Simulation summary

Compound & Symmetry & System & Method & Remark & Result \\
\hline
Fe₃As & Pm3̄n, No. 223 & Al(As), 1-in-8 replacement & PBEsol & - & density of states within about 0.4 eV of the Fermi level 0.693 states/eV per atom; spin polarisation near the Fermi level -25.85 %; largest spin moment on one atom 2.297 μB \\
Ni₅Pd₂Pt₂ & C2/m, No. 12 & - & HISS & doubtful: the cells may be in different spin or electronic states, so their differences needn't come from the stated change & net magnetic moment 0.61 μB/atom \\
HfZrTiTe6 & Cm & sheet, 2 layers & LDA & - & work function 5.08 eV \\
Fe5Rh & C2/m & (100) surface, 8.6 Å film & r2SCAN & - & net magnetic moment 2.63 μB/atom \\